Computed values

Compound, Symmetry, Case, Method, Result
Ba2 F6 Ni1, P-3m1, "(0001) face, 9.0 Å film", r²SCAN, largest spin moment on one atom 1.732 μB
Al8 Cu1 Ir1 Pt2, C222, "V_Pt^× center (next to 8 Al and 2 Cu), 36-atom cell", r2SCAN+SOC, density of states within about 0.4 eV of the Fermi level 0.382 states/eV per atom